1. karrooite (MgTi2O5) (space group Cmcm), Mg vacancy: r2SCAN with HSE06 band edges trap level E_t − E_v (+3/+2) 0.97 eV, trap depth E_c − E_t (+3/+2) 3.52 eV, trap level E_t − E_v (+2/+1) 1.19 eV, trap depth E_c − E_t (+2/+1) 3.29 eV